Computed values

Formula; Symmetry; Method; Volume [Å³ per atom]
orthorhombic Ag2W3Ta; #65; DFT (PBEsol); 16.3